First-principles data

initially bare Cu(111), after adsorbing 13.7 Br per nm², 0.66 nm² cell
functional: r²SCAN+rVV10
remark: a rebuilt layer, which a real surface needn't reach; from a provisional projection
ICOHP_avg before modification (unbroken backbonds to Cu neighbors, lifted surface Cu coordinated to 3 added Br): -0.91 eV
modified-surface mean ICOHP for the intact backbonds to Cu at a lifted surface Cu atom that binds 3 of the introduced Br atoms: -0.74 eV